Computed values

compound, system, functional, remark, result
clean TiN (100) facet, "(1,3-cyclohexadiene)(p-cymene)ruthenium adsorbed on a full inhibitor layer of aniline (bound by aniline → C6H6N* + ½ H2; 4.5 per nm²), in-plane cell area 1.78 nm²", r2SCAN+rVV10, -, "shortest carbon–hydrogen distance, from the molecule to an inhibitor 2.47 angstrom; h(Ru) of the precursor above the uppermost heavy atom of the unperturbed layer 3.8 angstrom; Q_Bader(adsorbate) 0.00 e"
"amorphous Si3N4, surface groups: 4.3 NH2/nm² + 4.3 NH/nm²", "reaction Ir(MeCp)(chd) → Ir(MeCp)* + chd (Ir(MeCp)(chd) = (1,3-cyclohexadiene)(methylcyclopentadienyl)iridium), at a gas pressure of 10 Pa, in a 1.16 nm² simulation cell", transition-state theory on rev-vdW-DF2//r2SCAN+rVV10, this method missed its lab check on sticking probabilities; a higher saddle may lie on the way; a lower path may exist; its edge-sharing tetrahedra may be unusually reactive; one patch of a glass that a learned potential made; the saddle covers only part of the step; the slab has a lower form; with estimated vibrations, "log10 of the net rate per site in s⁻¹ at 150 °C, ignoring competing reactions -28.3; log10 of the net rate per site in s⁻¹ at 250 °C, ignoring competing reactions -23.4; log10 of the net rate per site in s⁻¹ at 350 °C, ignoring competing reactions -20.0; log10 of the net rate per site in s⁻¹ at 450 °C, ignoring competing reactions -17.5"
"amorphous Si2N2O with surface coverages of 1.7 nm⁻² for NH2, 3.4 nm⁻² for OH and 3.4 nm⁻² for NH", "reaction O-H* + Hf(NMe2)4 → O-Hf(NMe2)3* + HNMe2 (Hf(NMe2)4 = tetrakis(dimethylamido)hafnium) at a full inhibitor layer of (dimethylamino)trimethylsilane (bound by SiMe3(NMe2) + H* → SiC3H9* + C2H7N; 2.5 per nm²), at a gas pressure of 10 Pa, in a 1.18 nm² simulation cell", transition-state theory on r2SCAN+rVV10, "not checked against measurements; from a constrained structure, not a true saddle; its edge-sharing tetrahedra may be unusually reactive; one patch of a glass that a learned potential made; the final products' energy is unknown; the slab has a lower form; with estimated vibrations", "log10 of the net rate per site in s⁻¹ at 150 °C, ignoring competing reactions -50.3; log10 of the net rate per site in s⁻¹ at 250 °C, ignoring competing reactions -42.4; log10 of the net rate per site in s⁻¹ at 350 °C, ignoring competing reactions -37.1"
clean (111) surface of copper, "reaction Ru(tmm)(CO)3 → Ru(tmm)(CO)2* + CO* (Ru(tmm)(CO)3 = tricarbonyl(trimethylenemethane)ruthenium) at a full inhibitor layer of benzotriazole (bound by benzotriazole → C6H4N3* + ½ H2; 4.7 per nm²), at a gas pressure of 10 Pa, in a 1.48 nm² simulation cell", transition-state theory on optB88-vdW//r2SCAN+rVV10, "not checked against measurements; a surface atom is drawn up, over an unknown barrier; from a constrained structure, not a true saddle; with estimated vibrations", log10 of the rate constant from the adsorbed state in s⁻¹ at 250 °C -13.6; log10 of the reaction probability per surface collision at 250 °C -26.9
a-Al2O3 with 7.2 F/nm², "reaction Ru(dmbd)(CO)3 → Ru(dmbd)(CO)2* + CO (Ru(dmbd)(CO)3 = tricarbonyl(2,3-dimethylbutadiene)ruthenium), at a gas pressure of 10 Pa, in a 1.11 nm² simulation cell", transition-state theory on HSE06-D3(BJ)//r2SCAN+rVV10, not checked against measurements; one patch of a glass that a learned potential made; the slab has a lower form, "Arrhenius activation energy of the gaseous product's desorption step, 250 °C 0.10 eV; log10 of the desorption rate constant of the gaseous product in s⁻¹ at 250 °C 12.9"
clean (110) surface of tungsten, "reaction HfCp(NMe2)3 → C11H22HfN3* + H* (by C-H scission; HfCp(NMe2)3 = (cyclopentadienyl)tris(dimethylamido)hafnium) at a full inhibitor layer of aniline (bound by aniline → C6H6N* + ½ H2; 2.7 per nm²), at a gas pressure of 10 Pa, in a 1.48 nm² simulation cell", transition-state theory on rev-vdW-DF2//r2SCAN+rVV10, "not checked against measurements; a product has no bond to the surface, and might desorb; assumes that the H is carried off; with estimated vibrations", "log10 of the net rate per site in s⁻¹ at 150 °C, ignoring competing reactions -11.4; log10 of the net rate per site in s⁻¹ at 250 °C, ignoring competing reactions -10.6; log10 of the net rate per site in s⁻¹ at 350 °C, ignoring competing reactions -10.0"
"amorphous Ta2O5 with 4.7 OH per nm², carrying the product of Mo(cht)(CO)3 → Mo(cht)(CO)2* + CO", "reaction Mo(cht)(CO)2* + H2 → MoH(CO)2(cht·H)* (with further changes of bonds), 1.27 nm² cell", r2SCAN+rVV10, not checked against measurements; a higher saddle may lie on the way; one patch of a glass that a learned potential made; other bonds change too; the slab has a lower form, "barrier height measured from the adsorbed state 1.63 eV; transition-state level, with the zero of energy at the separated reactants 1.48 eV"
amorphous HfO2 with 6.7 OH per 100 Å² of surface, "reaction [C2H5O]* + Hf(NEtMe)4 → NEtMe* + [C2H5O]Hf(NEtMe)3 (Hf(NEtMe)4 = tetrakis(ethylmethylamido)hafnium) at a full inhibitor layer of ethanol (bound by EtOH + OH* → C2H5O* + H2O; 5.9 per nm²), at a gas pressure of 10 Pa, in a 1.19 nm² simulation cell", transition-state theory on ωB97M-V//r2SCAN+rVV10, "not checked against measurements; crowded by its periodic images; from a constrained structure, not a true saddle; one patch of a glass that a learned potential made; with estimated vibrations", "Arrhenius activation energy at 250 °C, relative to the adsorbed state 2.64 eV; log10 of the rate constant from the adsorbed state in s⁻¹ at 250 °C -16.1"
clean (0001) surface of ruthenium, "reaction [C4H9S]* + TiBr4 → Br* + [C4H9S]TiBr3 at a full inhibitor layer of butanethiol (bound by BuSH → C4H9S* + ½ H2; 5.7 per nm²), less one molecule per cell,, at a gas pressure of 10 Pa, in a 1.57 nm² simulation cell", transition-state theory on rev-vdW-DF2//r2SCAN+rVV10, "not checked against measurements; from a constrained structure, not a true saddle; the adsorbed precursor is ionized, so this holds only at about one per cell; the products lie above the transition state; the separated products may be too high; the top may be a constrained point on the way into the layer; with estimated vibrations", "log10 of the net rate per site in s⁻¹ at 250 °C, ignoring competing reactions -2.8; log10 of the net rate per site in s⁻¹ at 400 °C, ignoring competing reactions -2.0; log10 of the net rate per site in s⁻¹ at 550 °C, ignoring competing reactions -1.7"
a-SiO2 (4.1 OH nm⁻²) bearing O-Ru(cymene)(chd·H)* from O-H* + Ru(cymene)(chd) → O-Ru(cymene)(chd·H)*, "reaction Ru(cymene)(chd·H)* + H2 → Ru(chd·H)(H2)* + cymene (with further changes of bonds), at a gas pressure of 10 Pa, in a 1.45 nm² simulation cell", transition-state theory on HSE06-D3(BJ)//r2SCAN+rVV10, not checked against measurements; a lower path may exist; one patch of a glass that a learned potential made; other bonds change too; the precursor's own reaction is doubtful; the saddle covers only part of the step; the slab has a lower form; with estimated vibrations, "log10 of the net rate per site in s⁻¹ at 150 °C, ignoring competing reactions -9.6; log10 of the net rate per site in s⁻¹ at 250 °C, ignoring competing reactions -6.7; log10 of the net rate per site in s⁻¹ at 350 °C, ignoring competing reactions -4.8; log10 of the net rate per site in s⁻¹ at 450 °C, ignoring competing reactions -3.5"
clean (110) surface of molybdenum, "reaction MoCl5 → MoCl4* + Cl* at a full inhibitor layer of benzoic acid (bound by PhCOOH → C7H5O2* + ½ H2; 2.0 per nm²), in-plane cell area 1.54 nm²", optB88-vdW//r2SCAN+rVV10, not checked against measurements, "reaction energy to the adsorbed products, relative to the separated reactants -1.66 eV"
Si0.5Ge0.5(100)-(2×1):Cl (1 Cl per dimer atom), "reaction Cl* + PH2(tBu) → PH(tBu)* + HCl (PH2(tBu) = (tert-butyl)phosphine), in-plane cell area 1.22 nm²", r2SCAN+rVV10, not checked against measurements; one random arrangement of the alloy; the gaseous product is hardly bound there, "reaction energy to the adsorbed products, relative to the separated reactants 0.38 eV"
"OH-covered Cu2O(100) (5.6 bridging OH per nm²), a model for native Cu oxide", "reaction C2H5O* + H2O → EtOH + OH* at a full inhibitor layer of ethanol (bound by EtOH + OH* → C2H5O* + H2O; 5.6 per nm²), at a gas pressure of 10 Pa, in a 1.43 nm² simulation cell", transition-state theory on rev-vdW-DF2//r2SCAN+rVV10, r2SCAN+rVV10 missed its lab check on layers' densities and losses, "Arrhenius activation energy at 250 °C, relative to the adsorbed state 0.78 eV; log10 of the rate constant from the adsorbed state in s⁻¹ at 250 °C 4.4; base-10 logarithm of the reverse rate coefficient in s⁻¹ at 250 °C 9.6; log10 of the reaction probability per surface collision at 250 °C -11.1"
disordered RuO2 on Ru(0001) with an OH density of 3.8 nm⁻² (ruthenium native-oxide model), "reaction C3H9OSi* + H2O → C3H10OSi + OH* at a full inhibitor layer of (dimethylamino)trimethylsilane (bound by SiMe3(NMe2) + H* → SiC3H9* + C2H7N; 2.5 per nm²), in-plane cell area 1.57 nm²", optB88-vdW//r2SCAN+rVV10, r2SCAN+rVV10 missed its lab check on layers' densities and losses; a higher saddle may lie on the way; its electronic state is in doubt; one patch of a glass that a learned potential made, "barrier height measured from the adsorbed state 1.12 eV; transition-state level, with the zero of energy at the separated reactants 0.34 eV"
2×1-reconstructed Si(100) with both atoms of each dimer terminated by one Cl apiece, "reaction Ru(PhEt)(Et-chd) → Ru(PhEt)* + Et-chd (Ru(PhEt)(Et-chd) = (1-ethyl-1,4-cyclohexadiene)(ethylbenzene)ruthenium), at a gas pressure of 10 Pa, in a 1.18 nm² simulation cell", transition-state theory on HSE06-D3(BJ)//r2SCAN+rVV10, r2SCAN+rVV10 missed its lab check on sticking probabilities; a lower path may exist; a spin crossing wasn't calculated; an electron probably moves on adsorption; crowded by its periodic images; its electronic state is in doubt, "log10 of the net rate per site in s⁻¹ at 150 °C, ignoring competing reactions -12.7; log10 of the net rate per site in s⁻¹ at 250 °C, ignoring competing reactions -10.4; log10 of the net rate per site in s⁻¹ at 350 °C, ignoring competing reactions -8.7; log10 of the net rate per site in s⁻¹ at 450 °C, ignoring competing reactions -7.5"
"wurtzite-structure (B4) CoO(0001) with 5.7 bridging OH per nm², standing in for the native oxide of cobalt", "tetrakis(dimethylamido)hafnium adsorbed on a full inhibitor layer of ethanol (bound by EtOH + OH* → C2H5O* + H2O; 5.7 per nm²), less one molecule per cell,, in-plane cell area 1.40 nm²", rev-vdW-DF2//r2SCAN+rVV10, not checked against measurements; this method nearly closes the oxide's gap, molecular ΔE_ads (negative for binding) -0.56 eV